Calculated properties

rhombohedral Bi2SeS2(0001) (R-3m) by RPBE => RPBE adsorption energy of H 0.96 eV
Sc4HfN4 (R-3m), (0001) surface by RPBE => RPBE adsorption energy of H -1.24 eV
hexagonal PuSi2(10-11) (P6/mmm) by RPBE => RPBE adsorption energy of H -0.03 eV
tetragonal LaScGa(001) (P4/nmm) by RPBE => RPBE adsorption energy of H -0.32 eV
MnGe (P213), (110) surface by RPBE => RPBE adsorption energy of H -0.12 eV, OH adsorption energy (RPBE) -0.09 eV, relative adsorption energy Ead(H) − Ead(OH) at the RPBE level -0.02 eV
monoclinic Cu5Au5Al2(31-3) (C2/m), slab: large by RPBE => RPBE adsorption energy of H -0.02 eV, RPBE adsorption energy of S -1.22 eV, RPBE adsorption energy difference E_ads(H) − E_ads(S) 1.20 eV
hexagonal LuPt2B (P6_222) by RPBE (remark: −0.79 eV and −0.53 eV on other faces) => RPBE adsorption energy of H -0.81 eV
orthorhombic MnFe2B4(010) (Immm), slab: large by RPBE => RPBE adsorption energy of H -0.75 eV
tetragonal Mn3Ni12Sb(114) (P4/mmm), slab: large by RPBE => RPBE adsorption energy of H -0.60 eV, CO adsorption energy (RPBE) -1.62 eV, relative adsorption energy Ead(H) − Ead(CO) at the RPBE level 1.02 eV
NiBe3 (I4/mmm), (112) surface by RPBE => RPBE adsorption energy of H -0.60 eV, OH adsorption energy (RPBE) -1.36 eV, relative adsorption energy Ead(H) − Ead(OH) at the RPBE level 0.76 eV
orthorhombic Zr3ZnO(130) (Cmcm) by RPBE => RPBE adsorption energy of H -0.952 eV
BaLaSi2 (Cmcm), (010) surface by RPBE => RPBE adsorption energy of H -0.35 eV, NH adsorption energy (RPBE) -0.20 eV, relative adsorption energy Ead(H) − Ead(NH) at the RPBE level -0.15 eV
orthorhombic ErMnSi(101) (Pnma) by RPBE => RPBE adsorption energy of H -0.92 eV, OH adsorption energy (RPBE) -2.12 eV, relative adsorption energy Ead(H) − Ead(OH) at the RPBE level 1.20 eV
hexagonal Dy3Hg5In(10-10) (P6_3/mcm) by RPBE => RPBE adsorption energy of H -0.30 eV
rhombohedral Ti3N(11-23) (R-3c) by RPBE => RPBE adsorption energy of H -1.26 eV
orthorhombic Er2Ni3In5(010) (Cmc2_1) by RPBE => RPBE adsorption energy of H -0.01 eV
monoclinic Ru2O5(100) (C2/c), slab: large by RPBE => RPBE adsorption energy of H -1.24 eV, CH3 adsorption energy (RPBE) -0.17 eV, relative adsorption energy Ead(H) − Ead(CH3) at the RPBE level -1.07 eV
monoclinic SrMg9Al3 (C2/m) by RPBE => RPBE adsorption energy of H -0.24 eV
rhombohedral CuGeAsTe(0001) (R3m) by RPBE (remark: relaxed again to a volume 9% larger than its try's) => RPBE adsorption energy of H 0.18 eV
rhombohedral PdPt2Bi2 (R-3m) by RPBE => RPBE adsorption energy of H -0.17 eV, RPBE adsorption energy of S -0.541 eV, RPBE adsorption energy difference E_ads(H) − E_ads(S) 0.37 eV
orthorhombic RaCoO2(010) (Cmcm) by RPBE => RPBE adsorption energy of H 0.18 eV, RPBE adsorption energy of O 0.97 eV, RPBE adsorption energy difference E_ads(H) − E_ads(O) -0.79 eV
NbMn2 (P63/mmc), (10-10) surface by RPBE => RPBE adsorption energy of H -0.86 eV, RPBE adsorption energy of Cl -2.21 eV, RPBE adsorption energy difference E_ads(H) − E_ads(Cl) 1.35 eV
FeB-type HfSi(001), slab: large by RPBE => RPBE adsorption energy of H -0.038 eV
tetragonal NaNi4Zn8(110) (I4/mmm), slab: large by RPBE (remark: relaxed again to a volume 8% larger than its try's) => RPBE adsorption energy of H -0.68 eV, CO adsorption energy (RPBE) -1.937 eV, relative adsorption energy Ead(H) − Ead(CO) at the RPBE level 1.26 eV